Calculated properties

ordered AlAs0.4Sb0.6 (#8), (010) face, d_slab = 6.3 Å | HSE12s | computed smallest direct gap 0.847 eV
Cs3ClBr2 (#164), (10-10) face, d_slab = 13.0 Å | vdW-DF3-opt2 | computed smallest direct gap 2.753 eV